{"compound": "amorphous indium-zinc oxide (1:1 In:Zn)", "system": "O atom (of those within 4 Å) whose 1s level changes most at an O vacancy (charge 0)", "method": "LAK with a full core hole on r2SCAN geometries", "remark": "such values missed their lab check; a learned potential made the glass; some sites may ionize in a larger cell; some sites aren't minima in HSE06; some sites include a lasting rearrangement of the glass", "1σ width of the distribution of O K-edge absorption centroid shifts over 25 sites [eV]": 0.16, "change in centroid energy of an atom's O K-edge absorption on introducing the defect, averaged over the 10 sites with a first coordination shell of 2 In and 2 Zn [eV]": -0.10, "change in centroid energy of an atom's O K-edge absorption on introducing the defect, averaged over the 3 sites with a first coordination shell of 3 In and 1 Zn [eV]": 0.06, "change in centroid energy of an atom's O K-edge absorption on introducing the defect, averaged over the 7 sites with a first coordination shell of 1 In and 3 Zn [eV]": -0.08}